* SrInSiH in P-3m1, (10-11)-oriented surface: r2SCAN+rVV10 surface energy per unit area 1.0 J/m^2
* ZrTe in P-6m2, (11-20)-oriented surface: PBE surface energy per unit area 1.1 J/m^2
* BeInF3 in Pbca, (100)-oriented surface: r2SCAN+rVV10 surface energy per unit area 0.1 J/m^2
* Zr2Ta3Si4 in P21/c, (001)-oriented surface: r2SCAN+rVV10 surface energy per unit area 2.8 J/m^2
* MgGa in I41/a, (100)-oriented surface, another cut: r²SCAN surface energy per unit area 0.7 J/m^2
* Rh2TiAl in Fm-3m, (111)-oriented surface: r²SCAN surface energy per unit area 2.2 J/m^2
* Sr2Ru2Al in Cmce, (010)-oriented surface: r²SCAN surface energy per unit area 0.7 J/m^2
* CaAcNi4 in F-43m, (111) surface, no spin: r²SCAN surface energy per unit area 1.0 J/m^2
* CsPt2P2 in I4/mmm, (101)-oriented surface: r²SCAN (remark: perhaps lowered by a distortion) surface energy per unit area 0.2 J/m^2
* Lu2YON2 in Immm, (011) surface: PBE surface energy per unit area 1.4 J/m^2
* HfZr2 in Cm, (10-1)-oriented surface: r²SCAN surface energy per unit area 2.1 J/m^2
* Th2PtSi3 in Imm2, (101)-oriented surface: r2SCAN+rVV10 surface energy per unit area 1.7 J/m^2
* HgTa2O6 in P-31m, (0001)-oriented surface, another cut: r2SCAN+rVV10 (remark: may be polar) surface energy per unit area 1.4 J/m^2
* LiOs in P4/nmm, (001) surface: PBE surface energy per unit area 0.3 J/m^2
* Ba2ZnBiN in P21/m, (100) surface: r2SCAN+rVV10 surface energy per unit area 0.7 J/m^2
* Ca6SnSbO2 in Fm-3m, (110)-oriented surface: r²SCAN surface energy per unit area 0.6 J/m^2